Computed values

Experimentally, SrO (Fm-3m) has a band gap of 5.7 eV. Calculations on rock-salt SrO in Fm-3m with GLLB-SC yield a theoretical electronic band gap of 6.96 eV. With HSE, we obtain for K4Br3Cl in Imm2 a theoretical electronic band gap of 5.36 eV.